DFT results

Formula	Space group	Functional	Result
La3Mg2Au2Si4	Immm, #71	DFT-r2SCAN	Si–Si nearest-neighbor distance 2.39 angstrom; minimum gold–silicon bond distance d_min 2.48 angstrom; minimum magnesium–silicon bond distance d_min 2.74 angstrom; minimum lanthanum–gold bond distance d_min 3.23 angstrom; minimum lanthanum–silicon bond distance d_min 3.28 angstrom
LaP	P63/mmc, #194	r2SCAN+rVV10	ε″ (interband, 0.5 eV) 15; ε″ (interband, 0.75 eV) 8.5; ε″ (interband, 1 eV) 6.1; ε″ (interband, 1.25 eV) 6.1; ε″ (interband, 1.5 eV) 6.2; ε″ (interband, 2 eV) 6.2
LaPt2Zn9	I41/amd, #141	DFT-r2SCAN	intensity reflection coefficient at 450 nm 56 %; intensity reflection coefficient at 550 nm 64 %; intensity reflection coefficient at 633 nm 64 %; intensity reflection coefficient at 650 nm 64 %
Cs2Hg2UBr6	C2/m, #12	r2SCAN+rVV10	average volume per atom 38.5 Å3/atom